First-principles data

When the reaction Zn(C2H5)2(g) → ZnC2H5* + C2H5* (dissociative adsorption; ZnC2H5 goes to the N atom and C2H5 to the Ga atom) at two bonded surface atoms (bare Ga and bare N) on clean (10-10) surface of GaN (1.32 nm² supercell) is calculated with r2SCAN+rVV10 (remark: not checked against measurements), the overall reaction energy, from the separated reactants to the product is -2.77 eV. We ran r2SCAN+rVV10 on the reaction SnCl2(g) → SnCl2* (addition to dangling bonds; the Sn atom bridges the two sites) at the two atoms of one dimer (bare Si and bare Si) on otherwise saturated H/Si(001)-(2×1) surface (cell area 2.36 nm²) (remark: not checked against measurements) and found that its ΔE from reactants at infinite separation to product is -1.57 eV. We ran RPBE//rev-vdW-DF2 on the surface reaction CH2CHCCH_ads → CH2CHCC_ads + H_ads on single-crystal Mo(321) (remark: not checked against measurements) and found that its reaction energy for separately adsorbed reactants and products is -0.15 eV. We ran RPBE//rev-vdW-DF2 on the reaction NH3* + Cl* → NH2* + HCl* on Rh(111) precovered with 4.0 Cl per nm² (1.01 nm² cell) (remark: not checked against measurements; an adsorbed state may be short-lived) and found that its reaction energy for separately adsorbed reactants and products is 1.42 eV. We ran optB88-vdW//rev-vdW-DF2 on the surface reaction CH2C(O)N_ads → CH2CN_ads + O_ads on single-crystal Cu(111) (remark: not checked against measurements) and found that its reaction energy for separately adsorbed reactants and products is 0.04 eV. When Al(CH3)ClF* dissociation to Al(CH3)F* + Cl* on the (110) face of the γ phase of TiAl, Al-terminated is calculated with RPBE//rev-vdW-DF2 (remark: this method puts whole depositions too far uphill), the reaction energy for separately adsorbed reactants and products is 0.20 eV. When the reaction CH3CC* → CH2CC* + H* on Ru(0001) is calculated with rev-vdW-DF2 (remark: not checked against measurements), the reaction energy for separately adsorbed reactants and products is 0.14 eV. We ran ωB97M-V//r2SCAN+rVV10 on the reaction O-SiH2(NHtBu)* → O-SiH2(NH2)* + Me2C=CH2 (alkene elimination; following O-H* + SiH2(NHtBu)2 → O-SiH2(NHtBu)* + tBuNH2; the grafted Si is bonded to one O of the surface) on hydroxylated α-cristobalite SiO2(101) with 4.9 single silanols per nm² (1.63 nm² supercell) (remark: not checked against measurements) and found that its overall reaction energy, products separated is 0.90 eV, its reaction energy, final state = products on the surface before desorption is 0.58 eV and its desorption energy of the gas-phase product is 0.32 eV. We ran RPBE//rev-vdW-DF2 on the reaction Ru(acac)2* + H* → Ru(acac)* + Hacac* on Ru/Si-terminated CsCl-type RuSi(110) (Hacac: acetylacetone (enol), acac: acetylacetonate) (remark: this method puts whole depositions too far uphill) and found that its reaction energy for separately adsorbed reactants and products is -0.42 eV. We ran optB88-vdW//rev-vdW-DF2 on NH3* + Br* → NH2* + HBr* on Si-terminated NbSi2(10-12) (remark: not checked against measurements) and found that its reaction energy for separately adsorbed reactants and products is 0.90 eV. When the reaction Zr(NMe2)4 → Zr(NMe2)3* + NMe2* (with further changes of bonds; Zr(NMe2)4 = tetrakis(dimethylamido)zirconium) on OH-covered Cu2O(100) (5.6 bridging OH per nm²), a model for native Cu oxide (surface cell area 1.43 nm²) is calculated with HSE06-D3(BJ)//r2SCAN+rVV10 (remark: not checked against measurements; other bonds change too), the E(adsorbed products) − E(separated reactants), with the surface annealed is -1.87 eV. We ran r2SCAN+rVV10 on the reaction Mo(PhEt)2 → C16H19Mo* + H* (by C-H scission; Mo(PhEt)2 = bis(ethylbenzene)molybdenum) at a full inhibitor layer of butanethiol (bound by BuSH → C4H9* + S* + ½ H2; 2.7 per nm²) on clean W(110) surface (surface cell area 1.48 nm²) (remark: not checked against measurements; a structure isn't fully relaxed; the inhibitors move aside, over an unknown barrier) and found that its E(adsorbed products) − E(separated reactants) is -0.29 eV. We ran ωB97M-V//r2SCAN+rVV10 on the reaction O-H* + HfCl4 → O-HfCl3* + HCl (first ligand exchange) on hydroxylated hexagonal La2O3(0001) (10.0 OH nm⁻²) (1.20 nm² supercell) (remark: not checked against measurements) and found that its ΔE_rxn from the separated reactants to the separated products, at the most favourable site found is -2.92 eV. We ran r2SCAN+rVV10//rev-vdW-DF2 on the reaction Ir(EtCp)* → Ir* + (EtCp)* on Ir(111) (remark: this method puts whole depositions too far uphill) and found that its reaction energy for separately adsorbed reactants and products is 0.68 eV. We ran ωB97M-V//r2SCAN+rVV10 on the reaction O-H* + SiMe3(NMe2) → O-SiMe3* + HNMe2 (first ligand exchange) on hydroxylated α-Al2O3(1-102), with 4.1 terminal OH and 4.1 bridging OH per nm² (1.22 nm² cell) (remark: not checked against measurements) and found that its ΔE_rxn from the separated reactants to the separated products, at the most favourable site found is -1.11 eV. When *Ti(NH)Cl4 → *Ti(NH)Cl3 + *Cl on the N/Ti-terminated TiN(100) facet is calculated with RPBE//rev-vdW-DF2 (remark: this method puts whole depositions too far uphill), the reaction energy for separately adsorbed reactants and products is -0.71 eV. We ran r2SCAN+rVV10//rev-vdW-DF2 on the reaction TiBr* + H* → Ti* + HBr* on Si-terminated C54-TiSi2(111) (remark: this method puts whole depositions too far uphill) and found that its reaction energy for separately adsorbed reactants and products is 2.28 eV. When the reaction NH2* + H* → NH3(g) (recombinative desorption) at an adatom and the nearest rest atom (N-H and In-NH2) on (0001)-oriented InN with a surface that is 2×2 reconstructed with N adatoms and otherwise covered by adsorbed hydrogen (1.30 nm² supercell) is calculated with r2SCAN+rVV10 (remark: not checked against measurements; a structure isn't fully relaxed), the overall reaction energy, products separated is 2.80 eV and the desorption energy of the gas-phase product is 1.17 eV. When the reaction O2* → 2 O* on Al-terminated RuAl(100) precovered with 16.7 O per nm² (supercell area of 1.07 nm²) is calculated with RPBE//rev-vdW-DF2 (remark: not checked against measurements; the surface itself rearranges; the layer rearranges into a lower form than its reference; it may split as it lands; the layer has a lower arrangement that the search missed), the reaction energy for separately adsorbed reactants and products is -8.50 eV. When the reaction O-H* + HfCp(NMe2)3 → O-Hf(C5H5)(NMe2)2* + HNMe2 (HfCp(NMe2)3 = (cyclopentadienyl)tris(dimethylamido)hafnium) at a full inhibitor layer of acetylacetone (enol) (bound by Hacac + OH* → C5H7O2* + H2O; 3.3 per nm²), less one molecule per cell, on amorphous HfO2 with 6.7 OH per 100 Å² of surface (surface cell area 1.19 nm²) is calculated with ωB97M-V//r2SCAN+rVV10 (remark: not checked against measurements; a surface atom is drawn up, over an unknown barrier; one patch of a glass that a learned potential made), the E(adsorbed products) − E(separated reactants) is 0.00 eV and the reaction energy from the separated reactants to the separated products is -0.30 eV. When SiI3OH* dissociation to SiI2OH* and I* on Mo/Si-terminated t-MoSi2(110) is calculated with r2SCAN+rVV10//rev-vdW-DF2 (remark: not checked against measurements), the reaction energy for separately adsorbed reactants and products is -0.80 eV. When dissociation of adsorbed SiBrI into SiI* and Br* on Si-terminated Mo3Si(110) is calculated with RPBE//rev-vdW-DF2 (remark: not checked against measurements), the reaction energy for separately adsorbed reactants and products is -0.08 eV. When *Al(CH3)Cl2 → *Al(CH3)Cl + *Cl on the Al/Co-terminated CoAl(110) facet is calculated with optB88-vdW//rev-vdW-DF2 (remark: this method puts whole depositions too far uphill), the reaction energy for separately adsorbed reactants and products is -0.31 eV. When the reaction Ru(C6H6)(chd) → Ru(chd)* + C6H6* (Ru(C6H6)(chd) = (benzene)(1,3-cyclohexadiene)ruthenium) on bare Co(0001) (0.84 nm² cell) is calculated with optB88-vdW//r2SCAN+rVV10 (remark: not checked against measurements), the E(adsorbed products) − E(separated reactants), with the surface annealed is -2.42 eV.